Simulation summary

r2SCAN meta-GGA gives TaLaRa2O6 in I4/m a net magnetic moment μ of 0.00 μB per atom.